First-principles data

Within r²SCAN, CdPb4Te2Se3 (Cm) is found to have an average electron effective mass of 0.23 m_e. defect chalcopyrite HgGa2Se4 (I-4) (+3% uniaxial strain along [001], other dimensions held) was studied in GLLB-SC, where its average electron effective mass equals 0.14 m_e. Within r2SCAN+D3(BJ), C12H16CdN2S8 (No. 12) (-0.8% (010) biaxial strain) (remark: doubtful) is found to have an average electron effective mass of 1.65 m_e. Rb4Te3Se (No. 6) (+3% (001) biaxial strain) was studied in r²SCAN (remark: doubtful), where its average electron effective mass equals 0.78 m_e.